HSE06 run on Cd7SnS2Se6 in P1, neutral S vacancy (next to 4 Cd and 2 Sn), 32-atom cell, from the pure elements (remark: doubtful: it includes the strain energy of another functional's geometry) finished: formation energy = 2.3 eV
PBEsol run on LaAu2ZnAl2 in P-3m1 finished: lowest optical phonon frequency at Γ (imaginary shown as negative) = 47.31 cm^-1
optB88-vdW run on ordered In0.2Ga0.8As in Cm, neutral arsenic-site vacancy (site 2 of 5), 30-site supercell, all Δμ = 0 relative to the elemental phases (remark: doubtful: it includes the strain energy of another functional's geometry) finished: formation energy = 2.5 eV
HSE06 run on Ti5Ge(010) surface in Cmmm, film thickness 19.1 Å (remark: doubtful: it includes the strain energy of another functional's geometry) finished: surface energy γ = 2.2 J/m²
PET-OMat-S (machine-learned potential) run on LaYCo2 in Amm2 finished: lowest optical phonon frequency at Γ (imaginary shown as negative) = 79.03 cm^-1
rVV10 run on MgSn3O4 in C2/m finished: lowest optical phonon frequency at Γ (imaginary shown as negative) = 61.25 cm^-1
WC run on PdAu3Ag5Sn3 in P3m1 finished: DOS within ~0.4 eV of EF = 0.339 states/eV per atom
HSE06 run on Mg6Cd9BiSe14 in Cm (remark: doubtful: a hybrid seldom loses a moment, so this one has probably kept a false state from its start) finished: computed width of the largest electronic gap close to EF = 1.043 eV, computed highest occupied to lowest unoccupied eigenvalue gap = 0.000 eV, maximum site-projected spin moment = 0.000 Bohr magnetons